Calculated properties

Calculations on ZrWN2 (P-6, No. 174) with r2SCAN meta-GGA yield a density of states within about 0.4 eV of the Fermi energy of 0.153 states/eV per atom.
Calculations on HfNbCN (P4/mmm) with DFT (PBE) yield a density of states within about 0.4 eV of the Fermi energy of 0.364 states/eV per atom.
Calculations on the point defect Sn(i) (q = 0) in ordered Ge0.75Sn0.25 (P-4m2, No. 115) (supercell of 32 atoms) with optB88-vdW (remark: doubtful: a label or description may not fit the structure that was computed) yield a density of states within about 0.4 eV of the Fermi energy of 0.108 states/eV per atom.
With DFT-LDA, we obtain for the point defect Mn(Ti) (next to 5 N) in TiNbCN (P-6m2, No. 187) (16.7% Mn substitution) a density of states within about 0.4 eV of the Fermi energy of 0.488 states/eV per atom, a spin polarisation in the vicinity of the Fermi level of -8.39 % and a maximum site-projected spin moment of 2.588 Bohr magnetons.
With DFT (PBE), we obtain for F substituting for O (next to 2 Nb) in Ba2ZrNbO6 (P4/mmm) (1 in 24) a density of states within about 0.4 eV of the Fermi energy of 0.237 states/eV per atom.
Calculations on Sr2ZrRuO6 (P4/mmm) with DFT (PBEsol) (remark: doubtful) yield a density of states within about 0.4 eV of the Fermi energy of 0.364 states/eV per atom.
Calculations on the point defect Ti(Y) in YRu3B2 (P6/mmm, No. 191) (1 of 6 replaced) with DFT-LDA yield a density of states within about 0.4 eV of the Fermi energy of 0.637 states/eV per atom.
Calculations on the point defect Al(Ni) (site 2 of 3) in CoNi3Si4 (Pm, No. 6) (doped with 16.7% aluminum, biaxially strained by +2% in the ordered crystal's own (100) plane) with r2SCAN meta-GGA yield a density of states within about 0.4 eV of the Fermi energy of 0.308 states/eV per atom.
With DFT-LDA, we obtain for CrGe2Se2S (Immm) a density of states within about 0.4 eV of the Fermi energy of 0.280 states/eV per atom, a spin polarisation in the vicinity of the Fermi level of 94.38 % and a maximum site-projected spin moment of 3.958 Bohr magnetons.
Calculations on bcc W with revPBE yield a density of states within about 0.4 eV of the Fermi energy of 0.470 states/eV per atom.
With DFT-LDA, we obtain for RhCu3Al8 (C2, No. 5) a density of states within about 0.4 eV of the Fermi energy of 0.374 states/eV per atom.
Calculations on the point defect As(Si) (next to 3 Pb and 1 Si) in PbSi3 (R3m, No. 160) (4.76% As substitution) with DFT (PBE) (remark: doubtful) yield a density of states within about 0.4 eV of the Fermi energy of 0.174 states/eV per atom.
Calculations on the point defect As(Se) in a sheet of VSe2 (7.14% As substitution) with DFT (PBEsol) yield a density of states within about 0.4 eV of the Fermi energy of 0.626 states/eV per atom, a spin polarisation in the vicinity of the Fermi level of 4.79 %, a total magnetic moment per cell of 3.974 Bohr magnetons and a maximum site-projected spin moment of 0.672 Bohr magnetons.
Calculations on rutile CrO2 with r2SCAN meta-GGA yield a density of states within about 0.4 eV of the Fermi energy of 0.242 states/eV per atom, a spin polarisation in the vicinity of the Fermi level of 99.99 % and a maximum site-projected spin moment of 2.266 Bohr magnetons.
Calculations on Pt2CdSn (P-6m2, No. 187) with DFT (PBE) yield a density of states within about 0.4 eV of the Fermi energy of 0.351 states/eV per atom.
With PW91, we obtain for the point defect Cl(O) (site 5 of 5) in WReO6 (Pmma, No. 51) (1 of 24 replaced) (remark: doubtful) a density of states within about 0.4 eV of the Fermi energy of 0.158 states/eV per atom.
Calculations on the point defect V(Ti) (q = 0) (3-fold site) in Ti8C5 (R-3m, No. 166) (supercell of 26 atoms) with TPSS yield a density of states within about 0.4 eV of the Fermi energy of 0.610 states/eV per atom.
With PBE+D3(BJ), we obtain for the point defect Sb(Se) in MoReS3Se (P3m1, No. 156) (1 of 4 replaced) (remark: doubtful: the cells may differ in a second way, such as a distortion that only some of them made, so their differences needn't come from the stated change) a density of states within about 0.4 eV of the Fermi energy of 0.260 states/eV per atom.
Calculations on Mo3Al (Immm) with r²SCAN+rVV10 yield a density of states within about 0.4 eV of the Fermi energy of 0.671 states/eV per atom.
Calculations on Hf4AlGe (I422, No. 97) with DFT-LDA yield a density of states within about 0.4 eV of the Fermi energy of 0.697 states/eV per atom.
With DFT (PBEsol), we obtain for the point defect O(i) (q = 0) in hexagonal ReB2 (supercell of 24 atoms) a density of states within about 0.4 eV of the Fermi energy of 0.194 states/eV per atom.
Calculations on AuIn2Sn2 (Fmm2) with DFT-LDA (remark: doubtful) yield a density of states within about 0.4 eV of the Fermi energy of 0.470 states/eV per atom.
Calculations on ordered Hf0.5Ti0.5Si (Pmc21, No. 26) with rSCAN yield a density of states within about 0.4 eV of the Fermi energy of 0.318 states/eV per atom.
With BLYP, we obtain for the point defect V(O) (q = 0) in InLiO (P4/mmm, No. 123) (-1.5% biaxial strain in the (001) plane of the ordered structure, 24-atom supercell) a density of states within about 0.4 eV of the Fermi energy of 0.169 states/eV per atom.
With SCAN, we obtain for Ti3CN2 (P21/m) a density of states within about 0.4 eV of the Fermi energy of 0.351 states/eV per atom.
Calculations on the point defect As(S) (site 2 of 3) in TaWS3Se (P3m1, No. 156) (1 of 12 replaced) with rev-vdW-DF2 (remark: doubtful) yield a density of states within about 0.4 eV of the Fermi energy of 0.469 states/eV per atom.
Calculations on TiWRh2 (P4/mmm, No. 123) with r2SCAN meta-GGA yield a density of states within about 0.4 eV of the Fermi energy of 0.802 states/eV per atom.
With r2SCAN meta-GGA, we obtain for WTi4C5 (R-3m, No. 166) a density of states within about 0.4 eV of the Fermi energy of 0.227 states/eV per atom.
Calculations on the point defect V(Al) (q = 0) in Pt2CuAl (Pmmm, No. 47) (in-plane biaxial strain of +1%, (100)-oriented ({110} in the tetragonal setting), supercell size 32 atoms) with DFT (PBE) yield a density of states within about 0.4 eV of the Fermi energy of 0.327 states/eV per atom.
With DFT (PBEsol), we obtain for La substituting for Sr (4-fold site) in Sr5Si2Se (P4/mmm) (5% La) a density of states within about 0.4 eV of the Fermi energy of 0.658 states/eV per atom.
With DFT (PBEsol), we obtain for Nb2W3C2N3 (P3m1, No. 156) a density of states within about 0.4 eV of the Fermi energy of 0.287 states/eV per atom.
Calculations on B2 ZrRu (Pm-3m) with DFT (PBE) yield a density of states within about 0.4 eV of the Fermi energy of 0.369 states/eV per atom.